First-principles data

Within r²SCAN, Pd3Fe2 (Cmcm, no. 63) is found to have a bulk elastic modulus of 172 GPa.

Within r²SCAN, NbCuLi2Se2S2 (Cmm2, no. 35) is found to have a bulk elastic modulus of 16 GPa.

Ga2Hg4Te6IBr (P1, no. 1) was studied in r2SCAN+rVV10, where its bulk elastic modulus equals 25 GPa.

Nb4TaC5 (I4/m, no. 87) was studied in r²SCAN, where its bulk elastic modulus equals 318 GPa.

HfMg2B6 (P6/mmm, no. 191) was studied in r2SCAN+rVV10, where its bulk elastic modulus equals 176 GPa.

VSbO5 (P21/c) was studied in r²SCAN, where its bulk elastic modulus equals 119 GPa.

Sn3Zr5B (P6_3/mcm, no. 193) was studied in r²SCAN, where its bulk elastic modulus equals 116 GPa.

Cu2Ta4O11 (C2/c) was studied in r²SCAN, where its bulk elastic modulus equals 189 GPa.

Within r2SCAN+rVV10, (B3P4H16)(BF4) (P1) is found to have a bulk elastic modulus of 12 GPa.

Within r²SCAN, Ga4OSe4 (P-3m1) is found to have a bulk elastic modulus of 22 GPa.

Within r2SCAN+rVV10, half-Heusler CuMgSb is found to have a bulk elastic modulus of 78 GPa.

Within r²SCAN, ZnK2Te2 (Ibam, no. 72) is found to have a bulk elastic modulus of 19 GPa.

Within r²SCAN, PtCo6TiHf6CaSb7As (R3m, no. 160) is found to have a bulk elastic modulus of 126 GPa.

Within r²SCAN, Os3Sc3Ge2B (Pnma, no. 62) is found to have a bulk elastic modulus of 167 GPa.

Within r²SCAN, Al3GaCu2 (P-4m2, no. 115) is found to have a bulk elastic modulus of 105 GPa.

Within r²SCAN, MnCrV2Si (P2_12_12_1, no. 19) is found to have a bulk elastic modulus of 100 GPa.